DFT results

Compound; Symmetry; System; Method; Result
delta2-MoN; -; under biaxial strain of +2.25% in the (0001) plane, other dimensions fixed; PET-OMat-S (machine-learned potential); "E_strain 21.48 meV/atom; mean in-plane stress σ∥ (positive = tensile) 14.30 GPa"
trigonal AgCu₅Cl₆; P3m1; +1.5% [112̄0] uniaxial strain, lateral dimensions fixed; DFT (LDA); "E_strain 0.730 meV/atom; uniaxial normal stress (compression negative) 1.117 GPa"